First-principles data

ωB97M-V//ωB97X-D3(BJ) run on gaseous V(NMe2), name: (dimethylamido)vanadium finished: energy change of the cation on relaxation from the neutral geometry = -0.12 eV, anion relaxation energy (E_relaxed − E_neutral geometry) = -0.04 eV